Simulation summary

Ag2SiTe3 in Cmc21, (010) slab, 7.6 Å thick film / HSE06 / ⟨dNN⟩ 2.556 Å / film thickness t from the outermost nuclear positions 5.024 Å / closest atom–atom distance 2.384 Å
TaRu2Fe in Fm-3m, (110) slab, 8.6 Å thick film / PBEsol / ⟨dNN⟩ 2.574 Å / film thickness t from the outermost nuclear positions 6.512 Å / closest atom–atom distance 2.546 Å